Simulation summary

formula & space group & case & theory & remark & surface energy [J/m²] \\
\hline
Rb2PdH2(001) slab & I4/mmm & 19.0 Å slab & PBEsol & - & 0.1 \\
Nb6Mn5Ru(001) slab & Immm & 19.4 Å slab & PBEsol & - & 2.8 \\
BaPt2Ga2(100) slab & P4/nmm & 6.7 Å slab & HSE06 & doubtful: it includes the strain energy of another functional's geometry & 0.7 \\
Ca3Ir2B & C2/c & (100) surface, 9.0 Å film & PET-OMat-S (machine-learned potential) & - & 0.9 \\
Mg2ScZn(100) slab & I4/mmm & 9.0 Å slab & SOGGA & doubtful: it includes the strain energy of another functional's geometry & 1.2 \\
Nb3CrAl2C2(11-20) slab & P3m1 & 7.6 Å slab & r2SCAN & doubtful & 2.5 \\
NbRu2Fe & P4/mmm & (110) surface, 8.8 Å film & PBEsol & - & 2.5 \\
Sr2GaSbP(010) slab & P2_1/m & 8.8 Å slab & r2SCAN+SOC & doubtful: it includes the strain energy of another functional's geometry & 0.5 \\